Computed values

Ag2BiS4Sc (P2/m)
functional: r2SCAN
electron effective mass at 18° from c*: 0.27 m0
conduction-band effective mass along b: 0.28 m0
electron effective mass me* at 18° from a: 0.31 m0

Au2In3La (C2/m)
functional: r2SCAN
mean Bader basin volume V_Bader of La: 22.7 Å³
mean Bader basin volume V_Bader of Au: 26.6 Å³
mean Bader basin volume V_Bader of In: 23.1 Å³

B3Cu2Ir3Pt (Amm2)
functional: r2SCAN
shear modulus: 89.3 GPa
tensile modulus: 240 GPa
ν: 0.34
crystal density: 15.1 g/cc
bulk modulus (K): 251 GPa
universal anisotropy factor AU: 0.34

CoGdSi3 (I4mm)
functional: r2SCAN
remark: metallic, and in good metals electrons carry most of the heat
bulk modulus divided by modulus of rigidity: 1.64
longitudinal wave velocity: 6.06 km/s
transverse elastic wave velocity vt: 3.52 km/s
mean sound speed: 3.90 km/s
Debye temperature: 465 K
glass limit of κ_lat: 1.2 W/m·K

H3NaNi2O10S2 (C2/m)
functional: r2SCAN+U
electric field gradient Vzz at Na: -1.03 ×10²¹ V/m²
EFG asymmetry (Na): 0.51
magnitude of the Na quadrupole coupling constant: 2.60 MHz
position of the highest-frequency peak in the sodium NQR spectrum: 1.35 MHz
electric field gradient Vzz at Ni: -7.94 ×10²¹ V/m²
EFG asymmetry (Ni): 0.47

GeSn2Te3 (P-3m1)
functional: r2SCAN+rVV10
stiffness matrix element C11: 95.6 GPa
stiffness matrix element C12: 17.6 GPa
stiffness matrix element C13: 35.4 GPa
stiffness matrix element C33: 79.5 GPa
stiffness matrix element C44: 56.7 GPa
stiffness matrix element C14: 24.5 GPa

Ba2CaPd4Sn3 (P-4m2)
functional: r2SCAN
spectral extent of optical hyperbolicity: 0.00 eV
average interband contribution to Im(ε) in the 800–2500 nm range: 31

Al4Zn (R-3m)
functional: r2SCAN
(ρλ)_max (worst transport axis): 6.66 ×10⁻¹⁶ Ω m²